Calculated properties

Compound	Functional	Remark	Result
Nb3Pt(111) [Pm-3n] deposited on BiPO4(0001) [P3121]	r2SCAN+rVV10	this method failed a lab check: work of separation	ideal work of separation 2.53 J m⁻²
MoP(0001) [P-6m2] deposited on PdAs2(111) [Pa-3]	r2SCAN+rVV10	-	ideal work of separation 4.33 J m⁻²; shortest nearest-neighbor distance across the interface 2.46 Å; CPD -0.65 eV
R-3m B13C2(0001) on Pmc21 InGaN2(010) [wurtzite (10-10)]	r2SCAN+rVV10	this method failed a lab check: work of separation	ideal work of separation 3.44 J m⁻²
La2SiO5(10-1) [P21/c] deposited on ZnP2(001) [P43212]	r2SCAN+rVV10	-	ideal work of separation 0.76 J m⁻²; shortest nearest-neighbor distance across the interface 2.02 Å; interface dipole -1.04 eV
In(101) in contact with Ga-terminated Ti2GaC(0001) (211 MAX structure)	r2SCAN+rVV10	-	ideal work of separation 1.43 J m⁻²; work of adhesion (lesser of the work of separation and twice the metal surface energy) 1.03 J m⁻²; wetting angle θ 0 deg; interlayer distance at the interface 2.49 Å
YF3(010) [Pnma] deposited on ZnS(110) [F-43m]	r2SCAN+rVV10	-	ideal work of separation 0.25 J m⁻²; shortest nearest-neighbor distance across the interface 2.12 Å; interface dipole -0.15 eV
Al2O3(100) [C2/m] deposited on AlSb(110) [F-43m]	r2SCAN+rVV10	-	ideal work of separation 0.22 J m⁻²; shortest nearest-neighbor distance across the interface 3.35 Å; interface dipole 0.08 eV
TiB2(0001) [P6/mmm] deposited on TiSi2(010) [Cmcm]	r2SCAN+rVV10	-	ideal work of separation 5.44 J m⁻²; shortest nearest-neighbor distance across the interface 2.55 Å; CPD -0.37 eV
CdSe(110) [F-43m] deposited on BaCu4S3(010) [Cmcm]	r2SCAN+rVV10	-	ideal work of separation 0.41 J m⁻²; shortest nearest-neighbor distance across the interface 2.85 Å; interface dipole 1.71 eV
Ag(111) in contact with CaCO3(10−14) (calcite structure)	r2SCAN+rVV10	this method failed a lab check: a work of adhesion's change between two substrates	ideal work of separation 0.50 J m⁻²; work of adhesion (lesser of the work of separation and twice the metal surface energy) 0.50 J m⁻²; wetting angle θ 127 deg
SrNb4O6(001) [P4/mmm] deposited on YSi2(10-10) [P6/mmm]	r2SCAN+rVV10	-	ideal work of separation 1.31 J m⁻²; shortest nearest-neighbor distance across the interface 2.32 Å; CPD -1.80 eV
GeSe(100) [Pnma] deposited on BN(0001) [P63/mmc]	r2SCAN+rVV10	-	ideal work of separation 0.34 J m⁻²; shortest nearest-neighbor distance across the interface 3.44 Å; interface dipole 0.27 eV
RuO2(110) [P42/mnm] deposited on RuSb2(010) [Pnnm]	r2SCAN+rVV10	this method failed a lab check: work of separation	ideal work of separation 1.38 J m⁻²
TiSi2(001) [Cmcm] deposited on TaBO4(110) [I41/amd]	r2SCAN+rVV10	this method failed a lab check: work of separation	ideal work of separation 1.33 J m⁻²
Ge(110) [Fd-3m] deposited on IrF3(10-14) [R-3c]	r2SCAN+rVV10	-	ideal work of separation 2.87 J m⁻²; shortest nearest-neighbor distance across the interface 1.91 Å; interface dipole -2.82 eV
PbZrO3(001) [Pbam] deposited on CuAlTe2(001) [I-42d]	r2SCAN+rVV10	-	ideal work of separation 0.36 J m⁻²; shortest nearest-neighbor distance across the interface 2.76 Å; interface dipole -0.34 eV
In(001) [I4/mmm] deposited on HfO2(010) [Pbca]	r2SCAN+rVV10	this method failed a lab check: work of separation	ideal work of separation 0.76 J m⁻²
TiSi2(111) [Fddd] deposited on AgInTe2(110) [I-42d]	r2SCAN+rVV10	this method failed a lab check: work of separation	ideal work of separation 0.75 J m⁻²
Pd(001) in contact with MgF2(100) (rutile structure)	r2SCAN+rVV10	this method failed a lab check: a work of adhesion's change between two substrates	ideal work of separation 0.44 J m⁻²; work of adhesion (lesser of the work of separation and twice the metal surface energy) 0.44 J m⁻²; wetting angle θ 142 deg
Ni2Ge(100) [Pnma] deposited on Sc5Si3(0001) [P63/mcm]	r2SCAN+rVV10	-	ideal work of separation 3.50 J m⁻²; shortest nearest-neighbor distance across the interface 2.36 Å; CPD 2.30 eV
W(110) [Pm-3n] deposited on InP(110) [F-43m]	r2SCAN+rVV10	this method failed a lab check: work of separation	ideal work of separation 3.26 J m⁻²
P-6m2 WC(10-10) on Im-3m Ta(100)	r2SCAN+rVV10	-	ideal work of separation 5.21 J m⁻²; shortest nearest-neighbor distance across the interface 2.07 Å; CPD 1.41 eV
Tl(0001) in contact with HfO2(110) (polar orthorhombic hafnia structure)	r2SCAN+rVV10	this method failed a lab check: a work of adhesion's change between two substrates	ideal work of separation 0.80 J m⁻²; work of adhesion (lesser of the work of separation and twice the metal surface energy) 0.80 J m⁻²; wetting angle θ 45 deg
NbAs(101) [I41md] deposited on NdPO4(010) [P21/c]	r2SCAN+rVV10	this method failed a lab check: work of separation	ideal work of separation 0.84 J m⁻²